First-principles data

compound & space group & functional & remark & result & expt. \\
\hline
PbPrO & P4/nmm, #129 & r²SCAN & - & crystal elongation from the Wulff construction 1; equilibrium crystal shape (ECS) flatness 1.01; Wulff area ratio A$_{hkl}$/A$_{total}$ for the dominant form 41 %; weighted surface energy γ̄ (Wulff shape) 0.77 J/m²; formation energy of a 5 nm nanoparticle -2.081 eV per atom; sphericity (Wulff construction) 0.93 & - \\
Gd$_2$FeN$_3$ & Immm, #71 & r²SCAN & - & crystal elongation from the Wulff construction 1.04; equilibrium crystal shape (ECS) flatness 1.03; Wulff area ratio A$_{hkl}$/A$_{total}$ for the dominant form 30 %; weighted surface energy γ̄ (Wulff shape) 1.57 J/m²; formation energy of a 5 nm nanoparticle -1.135 eV per atom; sphericity (Wulff construction) 0.90 & - \\
Ag$_2$CuSbSe$_4$ & I$\bar{4}$2m, #121 & r2SCAN+rVV10 & - & crystal elongation from the Wulff construction 1.04; equilibrium crystal shape (ECS) flatness 1; Wulff area ratio A$_{hkl}$/A$_{total}$ for the dominant form 36 %; weighted surface energy γ̄ (Wulff shape) 0.39 J/m²; formation energy of a 5 nm nanoparticle -0.056 eV per atom; sphericity (Wulff construction) 0.96 & - \\
Dy$_6$HgSi$_2$ & Immm, #71 & r2SCAN+rVV10 & - & crystal elongation from the Wulff construction 1.02; equilibrium crystal shape (ECS) flatness 1.02; Wulff area ratio A$_{hkl}$/A$_{total}$ for the dominant form 28 %; weighted surface energy γ̄ (Wulff shape) 1.38 J/m²; formation energy of a 5 nm nanoparticle -0.344 eV per atom; sphericity (Wulff construction) 0.96 & - \\
Na$_2$La$_{14}$Ge$_7$Te$_8$ & C2/m, #12 & r²SCAN & - & crystal elongation from the Wulff construction 1.12; equilibrium crystal shape (ECS) flatness 1.08; Wulff area ratio A$_{hkl}$/A$_{total}$ for the dominant form 43 %; weighted surface energy γ̄ (Wulff shape) 0.52 J/m²; formation energy of a 5 nm nanoparticle -1.186 eV per atom; sphericity (Wulff construction) 0.84 & - \\
Y6RuO12 & R-3 & r²SCAN & - & crystal elongation from the Wulff construction 1; equilibrium crystal shape (ECS) flatness 1.07; Wulff area ratio A$_{hkl}$/A$_{total}$ for the dominant form 72 %; weighted surface energy γ̄ (Wulff shape) 0.89 J/m²; formation energy of a 5 nm nanoparticle -3.172 eV per atom; sphericity (Wulff construction) 0.84 & - \\
Sc$_7$GeS$_5$ & Cmcm, #63 & r2SCAN+rVV10 & - & crystal elongation from the Wulff construction 1.14; equilibrium crystal shape (ECS) flatness 1.04; Wulff area ratio A$_{hkl}$/A$_{total}$ for the dominant form 53 %; weighted surface energy γ̄ (Wulff shape) 1.10 J/m²; formation energy of a 5 nm nanoparticle -1.672 eV per atom; sphericity (Wulff construction) 0.88 & - \\
LiCa2CeSeS3 & Amm2 & r²SCAN & - & crystal elongation from the Wulff construction 1.03; sphericity (Wulff construction) 0.81 & - \\
Th$_3$As$_4$ & R$\bar{3}$m, #166 & r2SCAN+rVV10 & - & crystal elongation from the Wulff construction 1; equilibrium crystal shape (ECS) flatness 1.49; Wulff area ratio A$_{hkl}$/A$_{total}$ for the dominant form 52 %; weighted surface energy γ̄ (Wulff shape) 0.82 J/m²; formation energy of a 5 nm nanoparticle -1.081 eV per atom; sphericity (Wulff construction) 0.88 & - \\
Sc$_4$AlN$_3$ & P6$_3$/mmc, #194 & r²SCAN & - & crystal elongation from the Wulff construction 1.37; equilibrium crystal shape (ECS) flatness 1; Wulff area ratio A$_{hkl}$/A$_{total}$ for the dominant form 57 %; weighted surface energy γ̄ (Wulff shape) 1.65 J/m²; formation energy of a 5 nm nanoparticle -1.545 eV per atom; sphericity (Wulff construction) 0.91 & - \\
Rb5Ag42 & P-3 & r2SCAN+rVV10 & - & crystal elongation from the Wulff construction 1; Wulff area ratio A$_{hkl}$/A$_{total}$ for the dominant form 79 %; weighted surface energy γ̄ (Wulff shape) 0.27 J/m² & - \\
LiHf4Ta14Re16Bi4 & Amm2 & r²SCAN & with most of the surface rearranged & crystal elongation from the Wulff construction 1; equilibrium crystal shape (ECS) flatness 10.35; Wulff area ratio A$_{hkl}$/A$_{total}$ for the dominant form 84 %; weighted surface energy γ̄ (Wulff shape) 0.57 J/m²; sphericity (Wulff construction) 0.43 & - \\
CsNi$_{27}$Ge$_9$Te$_{18}$ & R3m, #160 & r2SCAN+rVV10 & - & crystal elongation from the Wulff construction 1; equilibrium crystal shape (ECS) flatness 7.19; Wulff area ratio A$_{hkl}$/A$_{total}$ for the dominant form 75 %; formation energy of a 5 nm nanoparticle -0.170 eV per atom & - \\
Li$_8$Ti$_{12}$B$_{32}$F & R3m, #160 & r²SCAN & - & crystal elongation from the Wulff construction 1; equilibrium crystal shape (ECS) flatness 10.41; Wulff area ratio A$_{hkl}$/A$_{total}$ for the dominant form 82 %; weighted surface energy γ̄ (Wulff shape) 0.70 J/m²; sphericity (Wulff construction) 0.44 & - \\
GeNb6O16 & P-1 & r²SCAN & - & crystal elongation from the Wulff construction 1.02; equilibrium crystal shape (ECS) flatness 2.09; Wulff area ratio A$_{hkl}$/A$_{total}$ for the dominant form 50 %; weighted surface energy γ̄ (Wulff shape) 0.58 J/m²; formation energy of a 5 nm nanoparticle -2.681 eV per atom; sphericity (Wulff construction) 0.81 & - \\
ordered Ge$_{0.5}$Si$_{0.5}$O$_2$ & I$\bar{4}$, #82 & r²SCAN & with most of the surface rearranged & crystal elongation from the Wulff construction 1.34; equilibrium crystal shape (ECS) flatness 1; weighted surface energy γ̄ (Wulff shape) 1.35 J/m²; formation energy of a 5 nm nanoparticle -2.201 eV per atom & - \\
Ba$_6$Bi$_3$O & Cmc2$_1$, #36 & r2SCAN+rVV10 & - & crystal elongation from the Wulff construction 1; equilibrium crystal shape (ECS) flatness 1.07; Wulff area ratio A$_{hkl}$/A$_{total}$ for the dominant form 31 %; weighted surface energy γ̄ (Wulff shape) 0.44 J/m²; formation energy of a 5 nm nanoparticle -1.241 eV per atom; sphericity (Wulff construction) 0.94 & - \\
Sr$_5$Al$_5$Ge & P$\bar{6}$m2, #187 & r2SCAN+rVV10 & - & crystal elongation from the Wulff construction 1; equilibrium crystal shape (ECS) flatness 1.13; Wulff area ratio A$_{hkl}$/A$_{total}$ for the dominant form 26 %; weighted surface energy γ̄ (Wulff shape) 0.80 J/m²; formation energy of a 5 nm nanoparticle -0.198 eV per atom; sphericity (Wulff construction) 0.95 & - \\
Sc2GeO5 & C2/c & r²SCAN & - & crystal elongation from the Wulff construction 1.07; equilibrium crystal shape (ECS) flatness 1.09; Wulff area ratio A$_{hkl}$/A$_{total}$ for the dominant form 30 %; weighted surface energy γ̄ (Wulff shape) 1.21 J/m²; formation energy of a 5 nm nanoparticle -2.994 eV per atom; sphericity (Wulff construction) 0.92 & - \\
TaSbO4F2 & P32 & r²SCAN & with most of the surface rearranged & crystal elongation from the Wulff construction 1.02; equilibrium crystal shape (ECS) flatness 1 & - \\
barium germanate & P2$_1$2$_1$2$_1$, #19 & r²SCAN & - & crystal elongation from the Wulff construction 1.02; equilibrium crystal shape (ECS) flatness 1.56; Wulff area ratio A$_{hkl}$/A$_{total}$ for the dominant form 40 %; weighted surface energy γ̄ (Wulff shape) 0.61 J/m²; formation energy of a 5 nm nanoparticle -2.398 eV per atom; sphericity (Wulff construction) 0.87 & - \\
LaPd$_2$ & P$\bar{6}$2m, #189 & r²SCAN & - & crystal elongation from the Wulff construction 1; equilibrium crystal shape (ECS) flatness 1.07; Wulff area ratio A$_{hkl}$/A$_{total}$ for the dominant form 64 %; weighted surface energy γ̄ (Wulff shape) 1.06 J/m²; formation energy of a 5 nm nanoparticle -0.629 eV per atom; sphericity (Wulff construction) 0.95 & - \\
Bi$_3$In$_3$Se$_8$ & R$\bar{3}$m, #166 & r2SCAN+rVV10 & with most of the surface rearranged & crystal elongation from the Wulff construction 1; equilibrium crystal shape (ECS) flatness 1.26; Wulff area ratio A$_{hkl}$/A$_{total}$ for the dominant form 43 %; weighted surface energy γ̄ (Wulff shape) 0.29 J/m²; formation energy of a 5 nm nanoparticle -0.389 eV per atom; sphericity (Wulff construction) 0.92 & - \\
Y$_3$MgN & Pm$\bar{3}$m, #221 & r2SCAN+rVV10 & - & crystal elongation from the Wulff construction 1; equilibrium crystal shape (ECS) flatness 1; Wulff area ratio A$_{hkl}$/A$_{total}$ for the dominant form 62 %; weighted surface energy γ̄ (Wulff shape) 1.29 J/m²; formation energy of a 5 nm nanoparticle -0.613 eV per atom; sphericity (Wulff construction) 0.92 & - \\
tantalum ditelluride & C2/m, #12 & r2SCAN+D4 & - & crystal elongation from the Wulff construction 1.16; equilibrium crystal shape (ECS) flatness 2.2; Wulff area ratio A$_{hkl}$/A$_{total}$ for the dominant form 42 %; weighted surface energy γ̄ (Wulff shape) 0.34 J/m²; formation energy of a 5 nm nanoparticle -0.338 eV per atom; sphericity (Wulff construction) 0.82 & - \\
cinnabar-type mercury telluride & - & r2SCAN+rVV10 & - & crystal elongation from the Wulff construction 1.19; equilibrium crystal shape (ECS) flatness 1; Wulff area ratio A$_{hkl}$/A$_{total}$ for the dominant form 40 %; weighted surface energy γ̄ (Wulff shape) 0.32 J/m²; formation energy of a 5 nm nanoparticle -0.075 eV per atom; sphericity (Wulff construction) 0.94 & - \\
monoclinic ZrO2 & P21/c & r²SCAN & - & crystal elongation from the Wulff construction 1.05; equilibrium crystal shape (ECS) flatness 1.12; Wulff area ratio A$_{hkl}$/A$_{total}$ for the dominant form 47 %; weighted surface energy γ̄ (Wulff shape) 1.29 J/m²; formation energy of a 5 nm nanoparticle -3.614 eV per atom; sphericity (Wulff construction) 0.89 & mean surface energy = 1.9 J/m² (monoclinic, surface enthalpy, derived from calorimetric data) \\
Pd$_3$S$_8$ & R$\bar{3}$, #148 & r2SCAN+rVV10 & - & crystal elongation from the Wulff construction 1; equilibrium crystal shape (ECS) flatness 1.02; weighted surface energy γ̄ (Wulff shape) 0.50 J/m²; formation energy of a 5 nm nanoparticle -0.167 eV per atom & - \\
YZrAs$_2$ & P6$_3$/mmc, #194 & r²SCAN & - & crystal elongation from the Wulff construction 1.11; equilibrium crystal shape (ECS) flatness 1; Wulff area ratio A$_{hkl}$/A$_{total}$ for the dominant form 46 %; weighted surface energy γ̄ (Wulff shape) 1.21 J/m²; formation energy of a 5 nm nanoparticle -1.324 eV per atom; sphericity (Wulff construction) 0.95 & - \\
Sc$_2$In$_2$S & R$\bar{3}$m, #166 & r2SCAN+rVV10 & - & crystal elongation from the Wulff construction 1.08; equilibrium crystal shape (ECS) flatness 1; Wulff area ratio A$_{hkl}$/A$_{total}$ for the dominant form 55 %; weighted surface energy γ̄ (Wulff shape) 0.89 J/m²; formation energy of a 5 nm nanoparticle -0.874 eV per atom; sphericity (Wulff construction) 0.89 & - \\
CeHf$_7$O$_{16}$ & P$\bar{1}$, #2 & r²SCAN & - & crystal elongation from the Wulff construction 1.06; equilibrium crystal shape (ECS) flatness 1.08; Wulff area ratio A$_{hkl}$/A$_{total}$ for the dominant form 26 %; weighted surface energy γ̄ (Wulff shape) 1.26 J/m²; formation energy of a 5 nm nanoparticle -3.632 eV per atom; sphericity (Wulff construction) 0.89 & - \\
Sn3Sb4 & R-3m & r2SCAN+rVV10 & - & crystal elongation from the Wulff construction 1; equilibrium crystal shape (ECS) flatness 1.28; Wulff area ratio A$_{hkl}$/A$_{total}$ for the dominant form 26 %; weighted surface energy γ̄ (Wulff shape) 0.48 J/m²; formation energy of a 5 nm nanoparticle 0.121 eV per atom; sphericity (Wulff construction) 0.92 & - \\